First-principles data

With an independent-particle absorption spectrum (r²SCAN+rVV10, shifted to HSE06's gap), we obtain for CsGa2SbTe2 (space group P-4m2) a calculated absorption onset offset E_onset − E_g of 0.15 eV, a birefringence value (Δn) at λ = 589 nm of 0.135 and a refractive index at 589 nm of 3.25.

Calculations on Cu12Si5O16 (space group I23) with an independent-particle absorption spectrum (r²SCAN, shifted to HSE06's gap) yield a calculated absorption onset offset E_onset − E_g of 0.96 eV, a birefringence value (Δn) at λ = 589 nm of 0.000 and a refractive index at 589 nm of 1.77.